Calculated properties

crystal, symmetry, system, functional, result
Zr2CN, R-3m, +0.75% biaxial strain in the (0001) plane, PBEsol, lattice parameter a 3.288 angstrom; unit cell dimension c 15.92 angstrom; theoretical density 6.965 g cm⁻³; average nearest-neighbor distance ⟨d_NN⟩ 2.314 angstrom; smallest first-neighbour distance of carbon 2.311 angstrom; longest C bond length in the first coordination shell 2.311 angstrom
In6PAs2Sb3, "P3m1, trigonal", -, PBEsol, elastic stiffness constant C44 20.37 GPa; Poisson's ratio (Voigt–Reuss–Hill average) 0.293; Vickers hardness (empirical model) 3.554 GPa; polycrystalline longitudinal sound velocity 3.812 km/s; v_t (polycrystal) 2.061 km/s; elastic-constant Debye temperature T_D 218.4 K